{"formula": "otherwise clean Si(001)-2×1 with rebonded SB steps", "case": "reaction Cl* + H* → HCl(g) (recombinative desorption) at the two atoms of the upper terrace's last dimer (Si-Cl and Si-H), 4.73 nm² cell", "xc": "HSE06-D3(BJ)//r²SCAN+rVV10", "remark": "r2SCAN+rVV10 missed its lab check on barriers; a lower path may exist; no saddle was found; other bonds change too; the steps were kept buckled, though a level form with spins is lower in some methods", "E_act [eV]": 2.78, "ΔE‡_overall, largest rise from any state to a subsequent one, desorption step included [eV]": 2.78}
{"formula": "a-SiO2 with 4.1 surface OH sites per nm²", "case": "etch step (*O)2SiF2 + FNO(g) → (*O)SiF3 + *ONO (FNO breaking the Si-O back bond; once the site has reacted with 1 HF), cleavage of the 1.61 Å bond of the Si initially coordinated by F at 1.57 and 1.58 Å and O at 1.60 and 1.61 Å, cell area 1.45 nm²", "xc": "rev-vdW-DF2//r²SCAN+rVV10", "remark": "r2SCAN+rVV10 missed its lab check on barriers; a lower path may exist; one patch of a glass that a learned potential made; one site of one small amorphous model; the surface is metastable, as it has a lower form", "activation barrier relative to the adsorbed reactants [eV]": 0.49, "ΔE‡ measured from the separated reactants [eV]": 0.01, "backward barrier [eV]": 0.42}
{"formula": "chlorine-passivated silicon (001) 2×1 surface at +3.0% strain parallel to the surface", "case": "reaction Ge (second layer) + Si (top layer) → Ge (top layer) + Si (second layer) (direct exchange between the top two layers; the two bonded atoms swap places directly, with no adatom or vacancy to help), 2.51 nm² simulation cell", "xc": "r²SCAN+rVV10", "remark": "not checked against measurements", "E_act [eV]": 3.58, "reverse activation barrier Ea(rev) [eV]": 3.23}
{"formula": "NH2/NH-terminated amorphous Si3N4 (4.3 NH2/nm², 4.3 NH/nm²)", "case": "reaction N-H* + Ru(PhEt)(Et-chd) → N-Ru(Et-chd)(PhEt·H)* (Ru(PhEt)(Et-chd) = (1-ethyl-1,4-cyclohexadiene)(ethylbenzene)ruthenium) at a full inhibitor layer of acetylacetone (enol) (bound by Hacac + NH2* → C5H7O2* + NH3; 3.4 per nm²), 1.16 nm² periodic slab model", "xc": "optB88-vdW//r²SCAN+rVV10", "remark": "not checked against measurements; crowded by its periodic images; from a constrained structure, not a true saddle; its edge-sharing tetrahedra may be unusually reactive; one patch of a glass that a learned potential made; the slab has a lower form", "activation energy from the adsorbed state [eV]": 8.24}